Simulation summary

Within r²SCAN, the (11-20) surface of C40 vanadium disilicide (P6422) is found to have an E_surf of 2.22 J m-2.
Within r²SCAN, Pb2La5Ge2 (Cmce) is found to have a formation energy of -0.87 eV/atom.